Calculated properties

compound & space group & case & theory & remark & result \\
\hline
Ni2ZrSi2 & I4/mmm & - & r²SCAN & - & ρλ figure of merit for c-axis transport 7.012 10⁻¹⁶ Ω m² \\
InPdAu2 & I-4m2 & - & r²SCAN & - & ρλ figure of merit for c-axis transport 8.152 10⁻¹⁶ Ω m² \\
In3PtLa & I4mm & - & PBEsol & - & ρλ figure of merit for c-axis transport 21.37 10⁻¹⁶ Ω m² \\
SnZn2SrSi & I4mm & constrained to the SrZn2GaSi lattice & r²SCAN & - & ρλ figure of merit for c-axis transport 44.35 10⁻¹⁶ Ω m² \\
ZnLaSi & P4/nmm & - & r²SCAN & - & ρλ figure of merit for c-axis transport 32.08 10⁻¹⁶ Ω m² \\
YCo2BGe & I4mm & - & r²SCAN & - & ρλ figure of merit for c-axis transport 7.297 10⁻¹⁶ Ω m² \\
CuPtLa2Ge2 & P-6m2 & - & r²SCAN & doubtful & ρλ figure of merit for c-axis transport 180.2 10⁻¹⁶ Ω m² \\
Ga2MoTi3 & P4/mmm & - & PBEsol & - & ρλ figure of merit for c-axis transport 43.22 10⁻¹⁶ Ω m²; Poisson's ratio from the Hill-averaged bulk and shear moduli 0.339; polycrystalline longitudinal sound velocity 5.571 km/s; polycrystalline shear wave velocity 2.748 km/s; Debye temperature derived from elastic moduli 369.5 K \\
Rh2KP2 & I4/mmm & - & r²SCAN & - & ρλ figure of merit for c-axis transport 329.1 10⁻¹⁶ Ω m² \\
Zr2Hf2C & P-3m1 & - & r²SCAN & - & ρλ figure of merit for c-axis transport 30.96 10⁻¹⁶ Ω m² \\
Ca2CuZn3 & R-3m & - & r²SCAN & - & ρλ figure of merit for c-axis transport 13.80 10⁻¹⁶ Ω m² \\
Cu2Be & I4/mmm & - & r²SCAN & - & ρλ figure of merit for c-axis transport 8.874 10⁻¹⁶ Ω m² \\
AgAu5 & P-62m & - & PBEsol & - & ρλ figure of merit for c-axis transport 9.035 10⁻¹⁶ Ω m² \\
GaAg2Ba & R-3m & - & r²SCAN & - & ρλ figure of merit for c-axis transport 72.46 10⁻¹⁶ Ω m² \\
NiGeSb & R-3m & constrained to the NiSnSb lattice & r²SCAN & - & ρλ figure of merit for c-axis transport 10.13 10⁻¹⁶ Ω m² \\
Ti2SnN & R3m & - & r2SCAN+D3(BJ) & doubtful & ρλ figure of merit for c-axis transport 30.14 10⁻¹⁶ Ω m² \\